{"formula": "uncovered (100) face of copper", "case": "N atom (in C6H18N3Sn; bonded to 2 C and Sn; one of 2 alike) of reacted Sn(NMe2)4 (split into C6H18N3Sn (on Cu) and C2H6N (on Cu)), surface concentration Γ = 0.99 nm⁻²", "xc": "r²SCAN ΔSCF on r²SCAN+rVV10 geometries", "remark": "its lab check passed, but had no case like this; other products may be lower", "E_B(N 1s) (E_F = 0, calibrated to one experimental line) [eV]": 397.54}
{"formula": "bare bixbyite In2O3(111)", "case": "N atom (bonded to 2 C and Hf, and to In of the surface; one of 2 alike) of intact adsorbed HfCp(NMe2)3, coverage 0.56 per nm²", "xc": "PBEsol ΔSCF on r²SCAN+rVV10 geometries", "remark": "its lab check passed, but had no case like this; at best metastable, as a reacted form is lower", "N 1s BE (vs. E_vac of the adsorbate-free surface, one-point calibration to experiment) [eV]": 403.90}
{"formula": "TiN(001)/a-Ta2O5/TiN(001) (+5.2 O/nm²)", "case": "N atom (bonded to 4 Ti at 1.95 to 2.04 Å; 2.8 Å from the defect's centre; in the electrode's outer plane) at interstitial O (1.8 Å into the amorphous Ta2O5 from the electrode's outer plane) in a stack", "xc": "PBEsol ΔSCF on r²SCAN geometries", "remark": "atoms' shifts narrowly missed their lab check; one small model of the interface; includes a wider rearrangement of the stack; atoms move off their sites", "N 1s core-electron binding energy (CEBE) from the Fermi level, with one-line calibration to experiment [eV]": 396.14, "N 1s core-level shift relative to the mean binding energy inside the defect-free electrode [eV]": -1.34, "initial-state N 1s CLS vs. the mean electrode-interior line without the defect [eV]": -1.22, "final-state shift ΔE_final(N 1s) from the defect-free electrode-interior average [eV]": -0.12}
{"formula": "bare Mo(110)", "case": "N atom (bonded to H, C and Si, and to Mo of the surface; one of 2 alike) of intact adsorbed SiH2(NHtBu)2, coverage 0.65 per nm²", "xc": "RPBE ΔSCF on r²SCAN+rVV10 geometries", "remark": "its lab check passed, but had no case like this; at best metastable, as a reacted form is lower", "E_B(N 1s) (E_F = 0, calibrated to one experimental line) [eV]": 398.78}
{"formula": "bare Ta(110)", "case": "N atom (in H3N2; bonded to H and N, and to 2 Ta of the surface) of the adsorbed product of the step N2H4 → NHNH2* + H* (N2H4 dissociates at a bond to H), coverage 0.81 per nm²", "xc": "r²SCAN ΔSCF on r²SCAN+rVV10 geometries", "remark": "the product may have lower forms", "E_B(N 1s) (E_F = 0, calibrated to one experimental line) [eV]": 399.22}
{"formula": "adsorbate-free β-Si3N4(0001)", "case": "N atom (bonded to 2 C and Hf) of intact adsorbed Hf(NEtMe)4, surface concentration Γ = 0.67 nm⁻²", "xc": "r²SCAN ΔSCF on r²SCAN+rVV10 geometries", "remark": "its lab check passed, but had no case like this; the surface is metastable, as it has a lower form; partly dissociated, with a bond stretched by over 18%", "N 1s BE (vs. E_vac of the adsorbate-free surface, one-point calibration to experiment) [eV]": 403.27, "N 1s relative binding energy (substrate line set to zero) [eV]": 0.63, "N 1s BE shift from the substrate line (initial-state part only) [eV]": 0.57, "final-state relaxation term in BE(N 1s) − BE(substrate N 1s) [eV]": 0.06}
{"formula": "bare AlN(10-10)", "case": "surface N atom (bonded to 4 Al; 0.1 Å below the adsorbate-free surface's top heavy atom) beside intact adsorbed Mo(CO)6, coverage 1.08 per nm²", "xc": "HSE06 ΔSCF on r²SCAN+rVV10 geometries", "remark": "its lab check passed, but had no case like this; a bond of the surface opens", "N 1s BE (vs. E_vac of the adsorbate-free surface, one-point calibration to experiment) [eV]": 401.09, "N 1s relative binding energy (substrate line set to zero) [eV]": -0.03}
{"formula": "uncovered (111) face of aluminum", "case": "N atom (bonded to O and N) of intact adsorbed N2O, surface concentration Γ = 0.91 nm⁻²", "xc": "RPBE ΔSCF on r²SCAN+rVV10 geometries", "remark": "its lab check passed, but had no case like this; at best metastable, as a reacted form is lower", "E_B(N 1s) (E_F = 0, calibrated to one experimental line) [eV]": 398.74}
{"formula": "hydroxylated α-Al2O3(0001) (5.1 terminal OH/nm², 5.1 bridging OH/nm²)", "case": "N atom (bonded to 2 C, and to Al of the surface) of intact adsorbed pyridine, surface concentration Γ = 0.73 nm⁻²", "xc": "r²SCAN ΔSCF on r²SCAN+rVV10 geometries", "remark": "a bond of the surface opens", "N 1s BE (vs. E_vac of the adsorbate-free surface, one-point calibration to experiment) [eV]": 406.24}
{"formula": "amorphous InGaZnO4 surface at a coverage of 6.9 OH per nm²", "case": "N atom (in C12H33N4Zr; bonded to 2 C and Zr, and to Ga of the surface) of reacted Zr(NEtMe)4 (turned into C12H33N4Zr (with H from the slab, on Ga and O)), surface concentration Γ = 0.43 nm⁻²", "xc": "PBEsol ΔSCF on r²SCAN+rVV10 geometries", "remark": "its lab check passed, but had no case like this; one small patch, and a learned potential made the glass; the surface is metastable, as it has a lower form; other products may be lower", "N 1s BE (vs. E_vac of the adsorbate-free surface, one-point calibration to experiment) [eV]": 403.11}
{"formula": "Si(100)-(2×1) with two H atoms per dimer, one at each end", "case": "N atom (in NO; bonded to O, and to 2 Si of the surface) of reacted NO (inserted into a surface Si-Si bond), surface concentration Γ = 0.85 nm⁻²", "xc": "PBEsol ΔSCF on r²SCAN+rVV10 geometries", "remark": "its lab check passed, but had no case like this; other products may be lower; less sure, as electrons probably drifted into a level that the hole pulls down", "N 1s BE (vs. E_vac of the adsorbate-free surface, one-point calibration to experiment) [eV]": 403.84}
{"formula": "uncovered, distorted (100) face of TaN in its cubic phase", "case": "surface N atom (bonded to 4 Ta, and to Zn of the adsorbate; 0.2 Å above the adsorbate-free surface's top heavy atom) beside intact adsorbed ZnEt2, surface concentration Γ = 0.65 nm⁻²", "xc": "RPBE ΔSCF on r²SCAN+rVV10 geometries", "remark": "its lab check passed, but had no case like this; the thin slab distorts; the surface is metastable, as it has a lower form; the slab is probably too thin, so it may be 0.4 eV off", "E_B(N 1s) (E_F = 0, calibrated to one experimental line) [eV]": 397.75, "N 1s relative binding energy (substrate line set to zero) [eV]": -0.69}